Q: What does r²SCAN+U give for Sr5Cu2O8 [I4/mmm]?
A: The shear modulus μ is 48 GPa and the Young's modulus of elasticity is 125 GPa.

Task: estimate the DFT (r2SCAN) result for LaHf2NbN4 [R-3m].
Answer: shear modulus μ 148 GPa and Young's modulus of elasticity 365 GPa

Task: estimate the DFT (r2SCAN) result for ScZrN2 [P4/nmm].
Answer: shear modulus μ 176 GPa and Young's modulus of elasticity 424 GPa

Task: estimate the DFT (PBEsol) result for Co2Ni3Pt6 [I4/mmm].
Answer: shear modulus μ 109 GPa and Young's modulus of elasticity 287 GPa